Within LAK on r2SCAN geometries, an In atom (neighbours O at 2.12, 2.25, 2.26, 2.30 and 2.33 Å; H at 1.79 Å; nearest metal In at 3.15 Å; 1.79 Å from the defect) at interstitial H (charge -1; as H on metal; nearest metals In at 1.8 Å, Zn at 2.6 Å, In at 3.1 Å, Zn at 3.1 Å and Zn at 3.1 Å) in amorphous In-Zn oxide (In:Zn = 1:1) (remark: such values missed their lab check, which had only other elements; a learned potential made the glass; usually not the lowest form at this charge) is found to have a ¹¹⁵In C_Q of 321 MHz and an electric field gradient asymmetry parameter of 0.71.
Within LAK on r2SCAN geometries, an In atom (bonded to 5 O; 3.30 Å from the defect) at an O vacancy (charge +2; the missing O was bonded to 3 In; nearest metals In at 1.8 Å, In at 2.4 Å, In at 2.5 Å, In at 3.2 Å and In at 3.3 Å) in amorphous In-Ga-Zn oxide (In:Ga:Zn = 10:1:1) (remark: such values missed their lab check, which had only other elements; a learned potential made the glass) is found to have a ¹¹⁵In C_Q of -232 MHz.
An In atom (bonded to 5 O; 2.75 Å from the defect) at two interstitial H from a split H2 (charge 0; as one H on metal and a hydroxyl; the metals nearest to either H are Zn at 1.6 Å, In at 2.7 Å, In at 2.8 Å, Zn at 2.8 Å and In at 3.1 Å) in amorphous indium gallium zinc oxide with an atomic ratio of In:Ga:Zn = 2:1:2 was studied in r2SCAN meta-GGA (remark: such values missed their lab check, which had only other elements; a learned potential made the glass), where its ¹¹⁵In C_Q equals 80 MHz and its electric field gradient asymmetry parameter equals 0.61.
An In atom (bonded to 4 O; to 5 O without the defect; 3.16 Å from the defect) at interstitial H (charge -1; as H on metal; nearest metals In at 1.9 Å, In at 2.7 Å, In at 2.9 Å, In at 3.1 Å and In at 3.2 Å) in am-In2O3 was studied in HSE06 on r2SCAN geometries (remark: such values missed their lab check, which had only other elements; a learned potential made the glass; usually not the lowest form at this charge), where its ¹¹⁵In C_Q equals -348 MHz.
An In atom (bonded to 6 O; 3.78 Å from the defect) at an O vacancy (charge +2; the missing O was bonded to 3 In; nearest metals In at 1.8 Å, In at 2.1 Å, In at 2.5 Å, In at 3.3 Å and Ga at 3.3 Å) in a-In-Ga-O (cation ratio In:Ga = 2:1) was studied in LAK on r2SCAN geometries (remark: such values missed their lab check, which had only other elements; a learned potential made the glass; includes a lasting rearrangement of the glass; the sign means little, as η is near 1), where its ¹¹⁵In C_Q equals -111 MHz.
An In atom (bonded to 6 O; 3.88 Å from the defect) at an O vacancy holding one H (charge +1; as H on metal; the missing O was bonded to 1 In and 2 Ga; nearest metals Ga at 1.9 Å, In at 2.2 Å, Ga at 2.4 Å, Ga at 2.9 Å and Ga at 3.5 Å) in a-In-Ga-O (cation ratio In:Ga = 1:1) was studied in LAK on r2SCAN geometries (remark: such values missed their lab check, which had only other elements; a learned potential made the glass), where its ¹¹⁵In C_Q equals 230 MHz.
An In atom (with a share of the trapped electrons; neighbours O at 2.08, 2.11 and 2.18 Å; nearest metal Ga at 2.71 Å; 1.66 Å from the defect) at an O vacancy (charge 0; the missing O was bonded to 2 In and 1 Ga; nearest metals Ga at 1.5 Å, In at 1.7 Å, In at 2.5 Å, Ga at 2.8 Å and Zn at 3.1 Å) in amorphous indium gallium zinc oxide with an atomic ratio of In:Ga:Zn = 2:3:1 was studied in r2SCAN meta-GGA (remark: such values missed their lab check, which had only other elements; a learned potential made the glass), where its ¹¹⁵In C_Q equals -381 MHz and its electric field gradient asymmetry parameter equals 0.35.
An In atom (bonded to 5 O at 2.11 to 2.32 Å) in amorphous indium gallium zinc oxide with an atomic ratio of In:Ga:Zn = 2:1:3 (defect-free, melt-quenched sample 6) was studied in r2SCAN meta-GGA (remark: such values missed their lab check, which had only other elements; a learned potential made the glass), where its ¹¹⁵In C_Q equals 196 MHz and its electric field gradient asymmetry parameter equals 0.84.
An In atom (bonded to 6 O; 2.58 Å from the defect) at an O vacancy with one H 4.4 Å away (charge -1; as H on metal; the missing O was bonded to 2 In and 2 Zn; the metals nearest to the vacant site are In at 1.8 Å, In at 2.0 Å, Zn at 2.2 Å, Zn at 3.2 Å and In at 3.5 Å) in a-In-Zn-O (cation ratio In:Zn = 2:1) was studied in r2SCAN meta-GGA (remark: such values missed their lab check, which had only other elements; a learned potential made the glass; the structure isn't a minimum in HSE06; it may ionize in a larger cell; metals trap two of the electrons, and in HSE06 such forms are almost never as stable as charge +1), where its ¹¹⁵In C_Q equals -124 MHz and its electric field gradient asymmetry parameter equals 0.70.
An In atom (bonded to 5 O; 2.27 Å from the defect) at an O vacancy (charge +2; the missing O was bonded to 2 In and 1 Zn; nearest metals Zn at 1.9 Å, In at 1.9 Å, In at 2.3 Å, In at 3.1 Å and In at 3.2 Å) in amorphous indium gallium zinc oxide with an atomic ratio of In:Ga:Zn = 4:1:1 was studied in HSE06 on r2SCAN geometries (remark: such values missed their lab check, which had only other elements; a learned potential made the glass), where its ¹¹⁵In C_Q equals 304 MHz.
Within LAK on r2SCAN geometries, an In atom (bonded to 4 O; to 5 O without the defect; 2.54 Å from the defect) at an O vacancy (charge 0; the missing O was bonded to 2 In and 2 Zn; nearest metals In at 1.2 Å, Zn at 2.0 Å, In at 2.5 Å, Zn at 2.7 Å and Zn at 3.6 Å) in a-In-Zn-O (cation ratio In:Zn = 1:5) (remark: such values missed their lab check, which had only other elements; a learned potential made the glass) is found to have a ¹¹⁵In C_Q of -236 MHz.
Within HSE06 on r2SCAN geometries, an In atom (bonded to 4 O; to 5 O without the defect; 2.86 Å from the defect) at an O vacancy holding two H (charge 0; as two H on metals; the missing O was bonded to 2 In and 1 Ga; nearest metals Ga at 1.9 Å, Ga at 2.7 Å, In at 2.9 Å, Ga at 3.2 Å and In at 3.3 Å) in a-In-Ga-O (cation ratio In:Ga = 1:2) (remark: such values missed their lab check, which had only other elements; a learned potential made the glass) is found to have a ¹¹⁵In C_Q of -190 MHz.
An In atom (bonded to 6 O; 3.53 Å from the defect) at an O vacancy (charge +2; the missing O was bonded to 3 In and 1 Ga; nearest metals In at 2.4 Å, In at 2.5 Å, In at 2.5 Å, Ga at 2.5 Å and Ga at 3.2 Å) in amorphous indium gallium zinc oxide with an atomic ratio of In:Ga:Zn = 1:4:1 was studied in LAK on r2SCAN geometries (remark: such values missed their lab check, which had only other elements; a learned potential made the glass; includes a lasting rearrangement of the glass; the sign means little, as η is near 1), where its ¹¹⁵In C_Q equals 203 MHz.
An In atom (bonded to 4 O and 2 H; to 4 O without the defect; 1.82 Å from the defect) at an O vacancy holding two H (charge 0; as two H on metals; the missing O was bonded to 1 In and 3 Zn; nearest metals Zn at 1.8 Å, In at 1.8 Å, Zn at 2.2 Å, Zn at 2.7 Å and In at 3.2 Å) in a-In-Zn-O (cation ratio In:Zn = 1:2) was studied in LAK on r2SCAN geometries (remark: such values missed their lab check, which had only other elements; a learned potential made the glass; the sign means little, as η is near 1), where its ¹¹⁵In C_Q equals -194 MHz.
Within r2SCAN meta-GGA, an In atom (bonded to 6 O; 2.83 Å from the defect) at an O vacancy holding two H (charge +2; as one H on metal and a hydroxyl; the missing O was bonded to 4 In; nearest metals In at 2.2 Å, In at 2.2 Å, In at 2.2 Å, In at 2.7 Å and In at 3.8 Å) in amorphous In-Ga oxide (In:Ga = 3:1) (remark: such values missed their lab check, which had only other elements; a learned potential made the glass) is found to have a ¹¹⁵In C_Q of 256 MHz and an electric field gradient asymmetry parameter of 0.46.
Within LAK on r2SCAN geometries, an In atom (bonded to 5 O; to 6 O without the defect; 3.79 Å from the defect) at an O vacancy (charge 0; the missing O was bonded to 2 In and 2 Zn; nearest metals In at 1.5 Å, In at 2.0 Å, Zn at 2.5 Å, Zn at 2.9 Å and Zn at 3.0 Å) in a-In-Zn-O (cation ratio In:Zn = 1:3) (remark: such values missed their lab check, which had only other elements; a learned potential made the glass; includes a lasting rearrangement of the glass) is found to have a ¹¹⁵In C_Q of 276 MHz.